compound; symmetry; theory; remark; result
wurtzite ZnTe; P63mc, hexagonal; SevenNet-0 (machine-learned potential); -; elastic constant C44 13.74 GPa
CdCuO2; P4/mmm; SevenNet-l3i5 (machine-learned potential); -; "elastic constant C44 18.89 GPa; Poisson's ratio (Hill average) 0.346; longitudinal speed of sound in a polycrystal 5.120 km/s; transverse speed of sound in a polycrystal 2.486 km/s; elastic Debye temperature 365.5 K"
GdLaB8C4; I4/mmm, tetragonal; PET-OMat-S (machine-learned potential); -; elastic constant C44 66.66 GPa
ordered GeSe0.4Te0.6; R-3m, rhombohedral; PET-OMat-S (machine-learned potential); -; "elastic constant C44 47.82 GPa; Poisson's ratio (Hill average) 0.231; longitudinal speed of sound in a polycrystal 3.808 km/s; transverse speed of sound in a polycrystal 2.251 km/s; elastic Debye temperature 253.0 K"
ordered HgS0.2Te0.8; I4/mmm, tetragonal; PET-MAD-S 1.6 (machine-learned potential); -; elastic constant C44 19.25 GPa
molybdenum indium telluride Mo3InTe3; P63/m, hexagonal; LDA; -; "elastic constant C44 32.66 GPa; Poisson's ratio (Hill average) 0.249; longitudinal speed of sound in a polycrystal 3.274 km/s; transverse speed of sound in a polycrystal 1.893 km/s; elastic Debye temperature 217.4 K"
B2NP; R3m; SevenNet-0 (machine-learned potential); -; elastic constant C44 87.21 GPa
PtFeNi2 intermetallic; R3m, rhombohedral; PET-OMat-S (machine-learned potential); -; "elastic constant C44 71.40 GPa; Poisson's ratio (Hill average) 0.308; longitudinal speed of sound in a polycrystal 5.036 km/s; transverse speed of sound in a polycrystal 2.652 km/s; elastic Debye temperature 379.8 K"
ScInAl2O6; P-3m1; MACE-MPA-0 (machine-learned potential); -; "elastic constant C44 125.4 GPa; Poisson's ratio (Hill average) 0.283; longitudinal speed of sound in a polycrystal 8.159 km/s; transverse speed of sound in a polycrystal 4.487 km/s; elastic Debye temperature 670.8 K"
ordered TlTa0.5Nb0.5O3; P4/mmm, tetragonal; PBEsol; -; elastic constant C44 86.87 GPa
HfNb2TiC4; R3m; PET-OMat-S (machine-learned potential); -; "elastic constant C44 186.5 GPa; Poisson's ratio (Hill average) 0.232; longitudinal speed of sound in a polycrystal 7.593 km/s; transverse speed of sound in a polycrystal 4.484 km/s; elastic Debye temperature 657.4 K"
copper zinc titanium sulfide Cu2ZnTiS4; I-42m, tetragonal; PET-MAD-S 1.6 (machine-learned potential); -; elastic constant C44 27.80 GPa
NaPF6; R-3, rhombohedral; SevenNet-0 (machine-learned potential); -; "elastic constant C44 14.03 GPa; Poisson's ratio (Hill average) 0.268; longitudinal speed of sound in a polycrystal 3.321 km/s; transverse speed of sound in a polycrystal 1.870 km/s; elastic Debye temperature 258.9 K"
NiCuAl2; P-6m2; EAM (force field); doubtful: it relaxed to a cell whose proportions differ from the given one's by over 8%; "elastic constant C44 18.99 GPa; Poisson's ratio (Hill average) 0.357; longitudinal speed of sound in a polycrystal 4.486 km/s; transverse speed of sound in a polycrystal 2.115 km/s; elastic Debye temperature 293.6 K"
FeCu intermetallic; P4/mmm, tetragonal; EAM (force field); doubtful: it relaxed to a cell whose proportions differ from the given one's by over 8%; "elastic constant C44 73.74 GPa; Poisson's ratio (Hill average) 0.374; longitudinal speed of sound in a polycrystal 4.510 km/s; transverse speed of sound in a polycrystal 2.025 km/s; elastic Debye temperature 298.2 K"
ordered Hf0.5Zr0.5CO4; I-4m2, tetragonal; SevenNet-0 (machine-learned potential); -; "elastic constant C44 109.9 GPa; Poisson's ratio (Hill average) 0.325; longitudinal speed of sound in a polycrystal 6.938 km/s; transverse speed of sound in a polycrystal 3.537 km/s; elastic Debye temperature 553.0 K"
lanthanum lutetium aluminum oxide LaLuAl2O6; P4/mmm, tetragonal; SevenNet-0 (machine-learned potential); -; elastic constant C44 108.6 GPa
Re3V3Pt2 intermetallic; P-6m2, hexagonal; PET-OMat-S (machine-learned potential); -; elastic constant C44 48.66 GPa
Zn4Se3Te; P3m1; SevenNet-0 (machine-learned potential); -; "elastic constant C44 16.00 GPa; Poisson's ratio (Hill average) 0.342; longitudinal speed of sound in a polycrystal 3.848 km/s; transverse speed of sound in a polycrystal 1.885 km/s; elastic Debye temperature 215.3 K"
Co2AlCu; P-6m2; MACE-MPA-0 (machine-learned potential); -; "elastic constant C44 64.72 GPa; Poisson's ratio (Hill average) 0.310; longitudinal speed of sound in a polycrystal 5.651 km/s; transverse speed of sound in a polycrystal 2.963 km/s; elastic Debye temperature 434.2 K"
B6N5P; P-6m2, hexagonal; GFN1-xTB (tight binding); -; "elastic constant C44 2.30 GPa; Poisson's ratio (Hill average) 0.302"
WTiCN; R3m, rhombohedral; PET-MAD-S 1.6 (machine-learned potential); -; "elastic constant C44 170.8 GPa; Poisson's ratio (Hill average) 0.277; longitudinal speed of sound in a polycrystal 6.479 km/s; transverse speed of sound in a polycrystal 3.597 km/s; elastic Debye temperature 552.1 K"
MnNi2 intermetallic; I4/mmm, tetragonal; MEAM (force field); not the ground state; elastic constant C44 86.71 GPa
cadmium zinc titanium selenide CdZnTiSe4; I-4, tetragonal; PET-OMAD-S (machine-learned potential); -; "elastic constant C44 14.29 GPa; Poisson's ratio (Hill average) 0.316; longitudinal speed of sound in a polycrystal 3.051 km/s; transverse speed of sound in a polycrystal 1.583 km/s; elastic Debye temperature 179.7 K"